DFT results

SnSr4Te5 [R-3m] by r2SCAN meta-GGA => cell volume per atom 37 Å³/atom
Ag2Au3 [C2/m], (001) biaxial strain, ε = -1.2% by EAM (force field) => cell volume per atom 17 Å³/atom
FeCo2 [C2/c], +2.4% [010] uniaxial strain, lateral dimensions fixed by GGA-PBEsol => lowest zone-centre optic mode frequency (negative when imaginary) 76.45 cm⁻¹
InRuSr2O6 [Fm-3m], constrained to the Sr2RuAlO6 lattice by PBEsol+DMFT => maximum PM-phase persistent d-shell moment 2.301 μB, largest unscreened (instantaneous) d-shell local moment 2.626 μB
Mg2Zn3S4Se [Imm2] by HSE06 hybrid DFT => calculated direct gap E_g,dir 3.398 eV
Ra3SrO4 [Cmmm] by optPBE-vdW => cell volume per atom 22 Å³/atom
VScB4 [P6/mmm] by PET-MAD-S 1.6 (machine-learned potential) => B_0 179 GPa
AlAsSiSe [P3m1] by HSE06+D3 => a-axis lattice constant 3.706 Å, unit-cell edge length c 8.170 Å, density ρ 3.570 g/cm3, mean nearest-neighbour distance 2.406 Å, shortest center-to-vertex distance in the Al coordination polyhedron 2.420 Å, longest Al–neighbour distance in the first coordination sphere 2.426 Å